DFT results

HSE06-D3(BJ)//r2SCAN+rVV10 run on a-HfO2 with a surface OH coverage of 6.7 per nm², reaction OH* + benzotriazole → C6H4N3* + H2O, 1.19 nm² cell (remark: not checked against measurements; one patch of a glass that a learned potential made; other bonds change too) finished: energy change of reaction from isolated reactants to adsorbed products = -1.31 eV, overall energy change of reaction from isolated reactants to isolated products = 0.54 eV, energy required to desorb the gaseous product = 1.85 eV